Calculated properties

formula & symmetry & case & functional & remark & result \\
\hline
Sb2Se2Te & R3m & Br substituting for Se (6-fold site), 1 in 14 & DFT (LDA) & doubtful: it includes the strain energy of another functional's geometry & ΔE$_{sub}$ -0.06 eV \\
In2AlAs3 & Imm2 & (010) surface, 12.6 Å film & DFT-r2SCAN & - & calculated energy band gap 1.30 eV \\